Computed values

- RuCoGa2 in Fm-3m, neutral point defect Ru_Ga, calculated in a cell of 32 atoms: r2SCAN (remark: doubtful) density of states within about 0.4 eV of the Fermi level 0.339 states/eV per atom, spin polarisation near the Fermi level 4.99 %, net spin moment of the cell 3.696 μB, largest spin moment on one atom 1.737 μB
- ZrSnPt3Se10 in P3m1, neutral point defect V_Pt (site 2 of 3), calculated in a cell of 45 atoms: HSE12 density of states within about 0.4 eV of the Fermi level 0.203 states/eV per atom
- In4BSb5 in Cm, neutral point defect O_i, calculated in a cell of 30 atoms: r2SCAN density of states within about 0.4 eV of the Fermi level 0.019 states/eV per atom
- La2RuZn3 in R-3m, neutral Ru vacancy, 24-atom cell: BEEF-vdW density of states within about 0.4 eV of the Fermi level 0.805 states/eV per atom
- WNi2 in Immm, neutral point defect V_W, calculated in a cell of 27 atoms: HSE06 density of states within about 0.4 eV of the Fermi level 0.429 states/eV per atom
- CaRuZn in C2/m, Zr substituting for Ca, 1 in 12: LDA density of states within about 0.4 eV of the Fermi level 0.684 states/eV per atom
- Sr3CaZn2 in P4/mmm, neutral point defect V_Ca, calculated in a cell of 24 atoms: r2SCAN+SOC density of states within about 0.4 eV of the Fermi level 0.848 states/eV per atom
- Ca3Pd9B2Sn in P-3m1, point defect Cd_Ca (12-fold site), 1-in-6 replacement: WC density of states within about 0.4 eV of the Fermi level 0.343 states/eV per atom
- Ni5Ga2Si in I4/mmm: r2SCAN (remark: doubtful: the average over energy may be far from the value at the Fermi level itself, and can even change the other way) density of states within about 0.4 eV of the Fermi level 0.568 states/eV per atom
- Sr2Pt4Ga3Bi in C222, neutral point defect Bi_Ga (5-fold site), calculated in a cell of 30 atoms: PBEsol density of states within about 0.4 eV of the Fermi level 0.452 states/eV per atom
- Ca3Pt7Al2 in C2/m: AM05 density of states within about 0.4 eV of the Fermi level 0.434 states/eV per atom
- hafnium disilicide in C2/c: r2SCAN+D3(BJ)-ATM+SOC density of states within about 0.4 eV of the Fermi level 0.243 states/eV per atom
- B2 MnPd in Pm-3m, Ag substituting for Mn, 6.25% Ag: PBEsol (remark: not the ground state) density of states within about 0.4 eV of the Fermi level 0.540 states/eV per atom, spin polarisation near the Fermi level -41.96 %, net spin moment of the cell 66.29 μB, largest spin moment on one atom 3.991 μB
- Y8GaAl2 in P-1, neutral point defect Ga_Al, calculated in a cell of 33 atoms: HSE06 density of states within about 0.4 eV of the Fermi level 0.774 states/eV per atom
- Y8GaGe3Te4 in R-3m, neutral point defect Ga_Ge, calculated in a cell of 32 atoms: HSE06 density of states within about 0.4 eV of the Fermi level 0.351 states/eV per atom
- Sc2TaRh9 in P4/mmm, neutral point defect V_Rh (site 1 of 4), calculated in a cell of 48 atoms: r2SCAN+SOC density of states within about 0.4 eV of the Fermi level 0.861 states/eV per atom